{"formula": "interstitial zinc near the interface between amorphous Al2O3 and the underlying amorphous InGa3Zn2O8", "case": "1.6 Å into the amorphous Al2O3 from interface 2, bonded to 4 O at charge +2, Fermi level at the VBM of amorphous InGa3Zn2O8, against hcp Zn", "xc": "r2SCAN", "remark": "one site in one model; not checked against measurements", "defect formation energy in charge state +2 [eV]": -4.36}
{"formula": "gaseous WOCl4(C2H4)", "case": "name: tetrachloro(ethylene)oxotungsten", "xc": "G0W0@ωB97X-D3(BJ)//ωB97X-D3(BJ)", "remark": "not checked against measurements", "ionization energy of occupied level 13, counted from the highest, degenerate levels grouped [eV]": 17.1, "ionization energy of occupied level 14, counted from the highest, degenerate levels grouped [eV]": 20.3, "ionization energy of occupied level 15, counted from the highest, degenerate levels grouped [eV]": 25.0, "ionization energy of occupied level 16, counted from the highest, degenerate levels grouped [eV]": 25.3, "ionization energy of occupied level 17, counted from the highest, degenerate levels grouped [eV]": 25.7, "ionization energy of occupied level 18, counted from the highest, degenerate levels grouped [eV]": 29.6}
{"formula": "Ge(100)-2×1 fully covered by Cl-Ge-Ge-Cl dimers", "case": "one impact of a neutral 25 eV Ar atom, along the normal, straight-in line passing 0.71 Å from Ge (z = −2.6 Å) and 1.29 Å from Ge (z = −4.0 Å), z from the top, slab at 0 K", "xc": "r2SCAN molecular dynamics", "remark": "not checked against measurements; one trajectory, not a mean", "number of original slab bonds still broken between the remaining atoms after relaxation": 4, "number of new bonds in the slab between the atoms that remain, after relaxing": 4}
{"formula": "cristobalite-like germanium(IV) selenide", "sg": "I-42d", "case": "Mo_i, using elemental reference phases for the atomic chemical potentials", "xc": "HSE06", "remark": "a lower state may be missing; a hybrid suits this metal reservoir poorly; not checked against measurements", "formation energy in the -2 charge state with the Fermi level at the valence band maximum [eV]": 5.74, "formation energy in the -3 charge state with the Fermi level at the valence band maximum [eV]": 7.67}
{"formula": "H at the Σ11 (332)[1-10] symmetric tilt grain boundary in fcc Cu", "case": "most stable site, one solute atom per 1.20 nm²", "xc": "r2SCAN", "shortest H–Cu interatomic distance involving the solute [Å]": 1.70, "QTAIM charge of the H solute [e]": -0.30, "Voronoi volume of the H solute [Å^3]": 8.4}
{"formula": "Fe5 adsorbed on single-layer 1T-PtSe2", "case": "lowest-energy structure found, unreacted with the surface", "xc": "PBEsol", "remark": "the same calculation in r2SCAN+rVV10 missed its lab check; rests on an intact structure that is metastable against reacting with the surface", "binding energy per atom relative to isolated adatoms (positive = bound) [eV]": 0.84, "energy to remove one atom from the cluster as an isolated adatom [eV]": 1.16, "formation energy per metal atom (reference: bulk metal) [eV]": 1.98, "mean adsorption energy per atom relative to free atoms (positive = exothermic) [eV]": 3.67}
{"formula": "ZB indium(III) phosphide", "case": "Ge_P, charge 0, spin 1/2, about C1 symmetry, nucleus: In with 3 P at 2.56 to 2.57 Å and 1 Ge at 2.57 Å, 2.57 Å from the atom with the most spin", "xc": "DD-PBE0 on HSE06 geometries", "remark": "sensitive to the k-mesh; the isotropic part lacks core polarization", "isotropic part of the ¹¹⁵In hyperfine interaction [MHz]": -80.5, "axial hyperfine parameter b for indium-115 (with A∥ = a + 2b) [MHz]": -1.23}
{"formula": "α-quartz silicon dioxide", "sg": "P3_221", "case": "V_O-S_O pair, charge +1, spin 1/2, about C1 symmetry, nucleus: O with 2 Si at 1.61 Å, 1.61 Å from the atom with the most spin", "xc": "PBEsol on HSE06 geometries", "remark": "this charge is never the stable one", "isotropic part of the ¹⁷O hyperfine tensor [MHz]": -49.8, "anisotropic part b of the ¹⁷O hyperfine interaction (A∥ = a_iso + 2b) [MHz]": -7.95, "eQV_zz/h at the ¹⁷O nucleus [MHz]": -5.02, "Voronoi atomic spin population ρ [electrons]": 0.054}
{"formula": "zinc-blende ZnS", "sg": "F-43m", "case": "vacancy of S, net spin 0 μB at charge 0 and 1 μB at charge -1", "xc": "r2SCAN + one-dimensional multiphonon theory with HSE06 coupling", "remark": "other routes probably dominate; such values missed their lab check badly, and real capture can be far faster", "electron trapping cross-section at 300 K, direct multiphonon mechanism, trap charge 0 before capture [cm²]": 3.1e-19}
{"formula": "tetragonal Nb4N3", "sg": "I4/mmm", "case": "Os_Nb, most favorable crystallographically distinct site, rich conditions limited only by the pure elements or spontaneous vacancies, no other intermetallics or compounds included", "xc": "RPBE on r2SCAN geometries", "remark": "not checked against measurements", "defect formation energy of dissolved Os, Nb-rich chemical potentials, bulk Os reference [eV]": 2.81, "defect formation energy of dissolved Os, N-rich chemical potentials, bulk Os reference [eV]": 1.44}
{"formula": "Si-O bond-breaking step in the wet etch of Si(CH3)2(OH)-OSi(OH)3 (low-k organosilicate glass cluster model) by aqueous HF with H3PO4", "case": "3 additional explicit water molecules, 1 M preassociated etchant, associative pathway", "xc": "r2SCAN-D4/SMD//B3LYP-D4", "remark": "this method missed its lab check; the change with temperature is unreliable", "lg(k/s⁻¹) per bond from Eyring theory at 80 °C and c(preassociated etchant) = 1 mol/L": 0.5, "lg(k/s⁻¹) per bond from Eyring theory at 160 °C and c(preassociated etchant) = 1 mol/L": 0.6}
{"formula": "hexagonal molybdenum monocarbide", "sg": "P-6m2", "case": "vacancy-mediated migration of Mg, at a Mo lattice site with a paired Mo vacancy, rich limits bounded by the pure elements or by spontaneously forming vacancies, no competing compounds included", "xc": "PBEsol on r2SCAN geometries", "remark": "the same calculation in r2SCAN missed its lab check; diffusion in real samples may be far faster", "activation energy of diffusion with equilibrium vacancies, Mo-rich [eV]": 8.76, "activation energy of diffusion with equilibrium vacancies, C-rich [eV]": 8.31}
{"formula": "transition state of fluorine in-diffusion at the silicon-terminated Mo3Si(110) surface", "case": "10.3 atoms of F per nm² adsorbed (7 per cell), weakest-bound atom between its most favourable site at most 2.15 Å below the surface and its most favourable site 2.15–4.3 Å below, the others remaining on the surface", "xc": "rev-vdW-DF2", "magnitude of the largest host-atom displacement from all F in the simulation cell [Å]": 0.60, "F-induced host strain energy (supercell total for all F atoms) [eV]": 3.95}
{"formula": "reaction Ti(CH3CH(CH3)O)(CH3C(CH3)O)* → Ti(CH3CH(CH3)O)* + CH3C(CH3)O* on Si/Ti-terminated Ti5Si3(0001)", "xc": "harmonic transition-state theory on rev-vdW-DF2", "remark": "this method missed its lab check on barriers; the program warned about an electronic state; the saddle has no imaginary mode on a rigid slab", "log10 of the forward rate constant in s⁻¹ at 200 °C": 7.3, "log10 of the forward rate constant in s⁻¹ at 300 °C": 8.2, "log10 of the forward rate constant in s⁻¹ at 400 °C": 8.8, "log10 of the backward rate constant in site⁻¹ s⁻¹ at 300 °C and unit coverages": 9.3}
{"formula": "an O vacancy near the interface of SiO2 on relaxed Si0.25Ge0.75(001)", "case": "0.1 Å into the Si0.25Ge0.75 from interface 1, total charge 0, reaction: Si-Si + H2 → Si-H + H-Si", "xc": "RPBE", "remark": "one path at one site in one model; may include a change elsewhere in the stack; not checked against measurements", "energy at the top of the minimum-energy path relative to the unreacted neutral site and isolated H2 [eV]": 2.62, "formation energy of the final state from the neutral site and gas-phase H2 [eV]": 0.81}
{"formula": "AlAs (F-43m) with C on 1.56% of the Al sites (3.4×10²⁰ cm⁻³)", "case": "periodic array of neutral dopants, at the undoped r2SCAN lattice, no spin-orbit coupling", "xc": "LAK on r2SCAN geometries", "remark": "not checked against measurements; other states lie between the host-like edges", "computed doping-induced band gap change between the host-like band edges [eV]": -0.027}
{"formula": "hexagonal tantalum mononitride", "sg": "P-6m2", "case": "Rh_i", "xc": "optB86b-vdW on r2SCAN geometries", "remark": "not checked against measurements", "E_sol(Rh) vs. bulk Rh [eV]": 10.84}
{"formula": "4H-carborundum", "case": "vanadium on the Si site neighboring P on the Si site, 4H polytype, charge state +1, S = 1/2, both on quasi-cubic Si sites, approximately C1 symmetry", "xc": "DD-PBE0 on HSE06 geometries", "total carbon spin population [electrons]": -0.05, "total phosphorus spin population [electrons]": 0.01, "total silicon spin population [electrons]": 0.06, "total vanadium spin population [electrons]": 0.98}
{"formula": "cubic scandium(III) oxide", "sg": "Ia-3", "case": "Zr_Sc-Al_Sc pair, most stable configuration of each charge state", "xc": "DD-r2SCAN", "remark": "not checked against measurements", "lowest principal elastic dipole moment at charge +1 and E_F = E_v (positive sign: defect expands the lattice) [eV]": -8.9, "elastic dipole P_mid (intermediate eigenvalue, positive for outward expansion of the crystal), charge +1, E_F = VBM [eV]": -8.5, "largest principal value of the elastic dipole tensor in charge state +1 with the Fermi level at the VBM (positive for lattice expansion) [eV]": -7.1}
{"formula": "zinc-blende gallium(III) arsenide", "case": "C_As-As_Ga pair, most stable configuration of each charge state", "xc": "r2SCAN", "V_rel (q = -1, E_F = VBM) [Å^3]": -16.0, "relaxation volume ΔV_rel of the -1 charge state, Fermi energy at the conduction band edge [Å^3]": -33.7, "dΔE_f/dε for (001) in-plane biaxial strain (positive in tension), q = -1, ε_F = 0 at the VBM [meV/%]": 83, "minimum ∂E_form/∂ε over orientations, uniaxial tension along [110] with lateral relaxation, charge state -1, Fermi level at E_v [meV/%]": 33, "formation energy change per unit tensile strain under [110] uniaxial stress, highest value over orientations, q = -1, E_F at the valence band maximum [meV/%]": 49}
{"formula": "Si(100) 2×1 with both atoms of every dimer bearing one H", "case": "etch step Cl(g) → Cl (on its neighbour Si), with the surface's Si-Si parted (the first reaction of Cl• near the Si-Si back bond of (*Si)2(*SiH)SiCl), A = 1.18 nm² per surface cell", "xc": "r2SCAN+rVV10", "remark": "its electronic state is in doubt; the etchant has already bound at the start; the saddle may be that of another motion", "Si-Cl separation at the saddle point (bond formed in the reaction) [Å]": 2.59, "lower limit of the imaginary vibrational frequency at the transition state [cm⁻¹]": 154}
{"formula": "HfO2(-111) (monoclinic, hydroxylated, 2.3 terminal OH nm⁻² + 2.3 bridging OH nm⁻²)", "case": "C atom (in C10H14IrO4; bonded to H and 2 C; one of 2 alike) of the adsorbed product of the step O-H* + Ir(acac)3 → O-Ir(acac)2* + Hacac, at a coverage of 0.76/nm²", "xc": "PBEsol ΔSCF on r2SCAN+rVV10 geometries", "remark": "not checked against measurements; the product may have lower forms", "core-level C 1s binding-energy shift (relative to C bonded to H and 2 C in gaseous Ir(acac)3) [eV]": 0.05}
{"formula": "wurtzite AlN", "sg": "P63mc", "case": "Li on Al's site next to interstitial H, charge +1, spin 1, about Cs symmetry, nucleus: Al with 4 N at 1.87 to 1.90 Å, 1.9 Å from the atom with the most spin, mean of 4 alike", "xc": "r2SCAN on HSE06 geometries", "remark": "the ground state is unsure; the isotropic part lacks core polarization", "isotropic component of the aluminum-27 hyperfine interaction [MHz]": -13.6, "²⁷Al dipolar hyperfine coupling b (A_∥ = a_iso + 2b) [MHz]": 0.43}
{"formula": "wurtzite gallium(III) nitride", "case": "N_i-Fe_Ga pair, N↑ − N↓ equivalent to 4 μB at q = +2 and 3 μB at q = +1", "xc": "r2SCAN", "remark": "the spin is unsure; may be a broken-symmetry spin state; one charge would lose its carrier to a band; this method missed its lab check", "E(2+/+) - E_VBM [eV]": -0.24, "E_CBM - E(2+/+) [eV]": 2.61}
{"formula": "tetragonal hafnium orthosilicate", "sg": "I4_1/amd", "case": "V_O-La_Hf pair, charge +2, spin 1/2, about C1 symmetry, nucleus: O with 1 Si at 1.65 Å and 2 Hf at 2.10 to 2.88 Å, with the most spin", "xc": "HSE06", "remark": "the defect's images may have set the spin's place", "isotropic part of the ¹⁷O hyperfine tensor [MHz]": -54.4, "anisotropic part b of the ¹⁷O hyperfine interaction (A∥ = a_iso + 2b) [MHz]": -94.8, "eQV_zz/h at the ¹⁷O nucleus [MHz]": -9.73, "quadrupole asymmetry parameter": 0.76, "Voronoi atomic spin population ρ [electrons]": 0.581, "s-orbital spin population in the atom's PAW sphere [electrons]": 0.011}
{"formula": "Ni on the Si sublattice at the (131) twin in C54 TiSi2", "case": "solute density 2.74 per nm², axis labels chosen so that a < b < c", "xc": "r2SCAN + Landauer transport", "remark": "this method missed its lab check on pure metals' clean boundaries; may not be converged", "additional specific resistance due to the solute [fΩ m²]": 0.010, "areal resistance [fΩ m²]": 1.95, "⟨R⟩, average electron reflection probability [%]": 54.9, "Landauer conductance per unit area [×10¹⁵ S/m²]": 0.2812}
{"formula": "zinc-blende Si0.5Ge0.5", "case": "F_i-B_Si pair, an ordered alloy, charge -1, spin 1/2, about C3v symmetry, nucleus: B with 1 F at 1.43 Å and 3 Ge at 2.14 Å, part of the defect, 3.63 Å from the atom with the most spin", "xc": "r2SCAN on HSE06 geometries", "remark": "this charge is never the stable one; probably depends on the cell's size", "¹¹B quadrupolar coupling constant C_Q [MHz]": 0.97, "Voronoi atomic spin population ρ [electrons]": 0.008}
{"formula": "amorphous In-Ga-Zn oxide (In:Ga:Zn = 3:2:1)", "case": "O atom (neighbours Ga at 1.89 Å (which has 3 O), Zn at 1.93 Å (4 O), In at 2.11 Å (5 O); 3.18 Å from the defect) at an O vacancy (charge 0; the missing O was bonded to 2 In, 1 Ga and 1 Zn; nearest metals Zn at 1.7 Å, Ga at 1.7 Å, In at 2.6 Å, In at 3.0 Å and In at 3.7 Å), 1 eV broadening, energy scale calibrated to ZnO's measured peak", "xc": "r2SCAN with a full core hole", "remark": "such values missed their lab check; a learned potential made the glass", "position of the 5th of 5 absorption peaks at the O K edge [eV]": 544.5}
{"formula": "CH2CN on a NiSi(010) surface terminated by both Ni and Si atoms (indexed with b < a < c)", "xc": "RPBE//rev-vdW-DF2", "remark": "the same calculation in rev-vdW-DF2 missed its lab check", "formation energy referenced to gas-phase CH4, NH3 and H2 [eV]": 3.27}
{"formula": "layered hexagonal (held flat) BeO with Mg on 16.7% of the cation sites", "case": "stress-free, one quasi-random Be40Mg8O48 cell", "xc": "HSE06 on r2SCAN+rVV10 geometries", "remark": "not checked against measurements", "valence band edge relative to the wurtzite VBM, with levels aligned at the anions [eV]": 0.33, "shift of the conduction band minimum from its wurtzite-phase value, referenced to the anions [eV]": -0.85}
{"formula": "amorphous In-Ga mixed oxide with a molar In-to-Ga ratio of 3:1", "case": "O atom (bonded to 4 In; 2.74 Å from the defect) at an O vacancy holding two H (charge 0; as two H on metals; the missing O was bonded to 3 In and 1 Ga; nearest metals In at 2.1 Å, Ga at 2.2 Å, In at 2.3 Å, In at 2.4 Å and In at 3.3 Å)", "xc": "r2SCAN", "remark": "not checked against measurements; a learned potential made the glass; with the core hole its sign may differ", "ΔE_B(O 1s, initial state) with respect to the pristine-film O average [eV]": 0.11, "initial-state oxygen 1s core-electron binding energy minus that of the same atom without the defect [eV]": -0.25}
{"formula": "amorphous Ga-Zn mixed oxide with a molar Ga-to-Zn ratio of 2:1", "case": "Zn atom (bonded to 3 O and 1 H; to 4 O without the defect; 1.90 Å from the defect) at an O vacancy with one H 4.1 Å away (charge -1; as H on metal; the missing O was bonded to 2 Ga and 1 Zn; the metals nearest to the vacant site are Zn at 1.3 Å, Ga at 1.4 Å, Ga at 2.5 Å, Ga at 3.3 Å and Ga at 3.7 Å)", "xc": "r2SCAN", "remark": "not checked against measurements; a learned potential made the glass; metals trap two of the electrons; includes a lasting rearrangement of the glass; without the cell's charged background, about 0.2 eV higher per unit of positive charge; with the core hole its sign may differ", "ΔE_B(Zn 1s, initial state) with respect to the pristine-film Zn average [eV]": -0.06, "initial-state zinc 1s core-electron binding energy minus that of the same atom without the defect [eV]": 0.54}